DFT results

B2GP-PLYP-D3(BJ)//ωB97X-D3(BJ) run on dissociative ionization of gaseous GaH₃ into GaH₂ + H⁺ + 2 e⁻ by electron impact (remark: not checked against measurements) finished: thermodynamic threshold (T = 0 K) = 16.93 eV
r²SCAN-D4//ωB97X-D3(BJ) run on dissociative electron capture by gaseous H₃PO₃ to give PO(OH)₂⁻ and atomic hydrogen, parent molecule: phosphonic acid (remark: not checked against measurements) finished: thermodynamic threshold (T = 0 K) = 1.58 eV
ωB97M-V//ωB97X-D3(BJ) run on the gas-phase dissociative electron attachment e⁻ + Mo(CNMe) → Mo + CNMe⁻ (as loosely held pieces), CNMe: methyl isocyanide (remark: not checked against measurements; a ground state's spin is unsure) finished: thermodynamic threshold (T = 0 K) = 0.71 eV
B2GP-PLYP-D3(BJ)//ωB97X-D3(BJ) run on gas-phase dissociative ionization e⁻ + Ga(O)Me → GaMe + O⁺ + 2 e⁻ (remark: not checked against measurements) finished: thermodynamic threshold (T = 0 K) = 18.13 eV
ωB97M-V//ωB97X-D3(BJ) run on gas-phase dissociative ionization e⁻ + ZrCl(OMe) → Zr(OMe)⁺ + Cl + 2 e⁻ (remark: not checked against measurements; a ground state's spin is unsure) finished: thermodynamic threshold (T = 0 K) = 11.09 eV
PBE0-D3(BJ)//ωB97X-D3(BJ) run on gas-phase ion-pair dissociation e⁻ + SeHF → SeF⁺ + H⁻ + e⁻ (remark: not checked against measurements) finished: thermodynamic threshold (T = 0 K) = 12.17 eV
ωB97M-V//ωB97X-D3(BJ) run on Cl atom loss on electron ionization of gaseous Ti(GeH₃)Cl₃ leaving a rearranged Ti(GeH₃)Cl₂⁺ cation and 2 free electrons (remark: not checked against measurements; a ground state's spin is unsure) finished: thermodynamic threshold (T = 0 K) = 12.01 eV
r²SCAN-D4//ωB97X-D3(BJ) run on gas-phase dissociative ionization e⁻ + MgCl(OMe) → MgCl⁺ + OCH3 + 2 e⁻ (remark: not checked against measurements) finished: thermodynamic threshold (T = 0 K) = 11.55 eV